First-principles data

compound; symmetry; system; theory; IP [eV]; expt.
Zn2SSe; P3m1; (11-20) surface, 3.9 Å film; HSE06@PBE; 6.91; -
corundum-type In2O3(0001) surface; #167; thickness t = 9.7 Å; DFT (LDA); 7.17; In2O3 (Ia-3): ionisation energy = 8.15 eV